Computed values

Formula	Space group	Case	Functional	Average volume per atom [A^3/atom]
AgIrCuAl3	P2/m	-	SevenNet-0 (machine-learned potential)	17
ScGaAl₂N₄	#65	external pressure of 4 GPa	r²SCAN	9
CsRbAuBi	#40	-	LDA	38
Na2BaSnBr6	R3	-	r²SCAN	34